When bis(ethylcyclopentadienyl)ruthenium adsorbed on a full inhibitor layer of (dimethylamino)trimethylsilane (bound by SiMe3(NMe2) → SiC5H14N* + ½ H2; 2.2 per nm²), less one molecule per cell, on bare (10-10) face of ruthenium (0.92 nm² supercell) is calculated with r²SCAN+rVV10 (remark: crowded by its periodic images; its electronic state is in doubt; r2SCAN+rVV10's magnetism here may be an artefact), the nearest-neighbour distance from the molecule's H to surface Ru is 2.18 Å, the height of the precursor Ru atom above the topmost heavy atom of the undisturbed layer is -0.1 Å and the net molecular charge in the adsorbed state (Bader partitioning) is -0.06 e.